We ran r²SCAN on r²SCAN+rVV10 geometries on intact adsorbed ZrCl4 on dried amorphous SiO2, with strained, exposed Si and 1.4 free OH per nm² (coverage 0.69 per nm²) (remark: one small patch, and a learned potential made the glass; the surface is metastable, as it has a lower form; at best metastable, as a reacted form is lower) and found that its ΔE_vac relative to the adsorbate-free surface is 0.26 eV.
When intact adsorbed AlCl3 on amorphous Al₂O₃ surface at a coverage of 7.2 OH per nm² (adsorption density 0.90 nm⁻²) is calculated with r²SCAN on r²SCAN+rVV10 geometries (remark: one small patch, and a learned potential made the glass; the surface is metastable, as it has a lower form; a bond of the surface opens), the ΔE_vac relative to the adsorbate-free surface is 0.95 eV.